First-principles data

Substitutional C on the O site next to substitutional La on the Hf site in monoclinic HfO2 (charge -2, spin 1/2, on the O site with 4 Hf at a mean 2.20 Å, about C1 symmetry, nucleus: O with 3 Hf at 2.04 to 2.17 Å, 2.85 Å from the atom with the most spin) was studied in r²SCAN on HSE06 geometries, where its electric quadrupole interaction constant eQV_zz/h of O-17 equals -0.69 MHz and its Voronoi atomic spin population ρ equals 0.033 electrons.

Within r²SCAN on HSE06 geometries, substitutional C on the O site next to substitutional Si on the Hf site in HfZrO4 (space group Pc) (polar orthorhombic phase, Hf and Zr in alternate (001) planes, charge -1, spin 1/2, on the O site with 2 Hf and 2 Zr at a mean 2.19 Å, about C1 symmetry, nucleus: O with 2 Zr at 2.03 to 2.12 Å and 1 Hf at 2.04 Å, 2.48 Å from the atom with the most spin) (remark: this charge is never the stable one) is found to have an electric quadrupole interaction constant eQV_zz/h of O-17 of -0.95 MHz and a Voronoi atomic spin population ρ of 0.066 electrons.

Within r²SCAN on HSE06 geometries, substitutional Ag on the Mg site in MgO (space group Fm-3m) (charge 0, spin 1/2, about D4h symmetry, nucleus: O with 5 Mg at 2.09 to 2.13 Å and 1 Ag at 2.14 Å, 2.14 Å from the atom with the most spin, mean of 2 alike) is found to have an electric quadrupole interaction constant eQV_zz/h of O-17 of -3.90 MHz and a Voronoi atomic spin population ρ of 0.158 electrons.

Within r²SCAN on HSE06 geometries, substitutional C on the Al site next to substitutional Mg on the Al site in alpha-Al2O3 (charge +3, spin 3/2, about C1 symmetry, nucleus: O with 3 Al at 1.88 to 2.02 Å, with the most spin) (remark: the ground state is unsure) is found to have an electric quadrupole interaction constant eQV_zz/h of O-17 of -10.4 MHz and a Voronoi atomic spin population ρ of 0.706 electrons.

Substitutional Os on the Si site in quartz (SiO2) (space group P3221) (charge -1, spin 3/2, about C2 symmetry, nucleus: O with 1 Si at 1.60 Å and 1 Os at 1.94 Å, 1.94 Å from the atom with the most spin, mean of 2 alike) was studied in r²SCAN on HSE06 geometries (remark: the sign means little, as η is near 1), where its electric quadrupole interaction constant eQV_zz/h of O-17 equals -3.74 MHz.

Within r²SCAN on HSE06 geometries, substitutional La on the Zr site next to substitutional Ta on the Zr site in monoclinic ZrO2 (space group P21/c) (charge -1, spin 1/2, about C1 symmetry, nucleus: O with 3 Zr at 2.09 to 2.36 Å, 1 Ta at 2.23 Å and 1 O at 2.39 Å, 2.23 Å from the atom with the most spin) (remark: the sign means little, as η is near 1) is found to have an electric quadrupole interaction constant eQV_zz/h of O-17 of 1.32 MHz.

Li on Ga's site next to Si on Ga's site in β-Ga2O3 (space group C2/m) (charge 0, spin 1/2, on the Ga site with 4 O at a mean 1.84 Å and the Ga site with 4 O at a mean 1.84 Å, about C1 symmetry, nucleus: O with 2 Ga at 1.89 to 2.01 Å and 1 Li at 1.99 Å, with the most spin) was studied in r²SCAN on HSE06 geometries, where its electric quadrupole interaction constant eQV_zz/h of O-17 equals -10.5 MHz and its Voronoi atomic spin population ρ equals 0.743 electrons.